According to r²SCAN, ZrSnHf2Si2O12 (No. 5) (remark: doubtful: it includes the strain energy of another functional's geometry) has an energy of mixing from SnHfSiO6 and ZrHfSiO6 in the P2 structure of -1.007 meV/atom.